We ran RPBE on r2SCAN geometries on Pd-for-Zr substitution in amorphous Ni50Zr50 (arithmetic mean over sites) (remark: not checked against measurements; a learned potential made the glass; only 1 site gave a value; sites were chosen for an easy hop of the host's atom) and found that its binding energy to a neighboring Zr vacancy (positive = attractive) is -0.21 eV and its vacancy-mediated migration barrier into an adjacent Zr vacancy is 0.52 eV.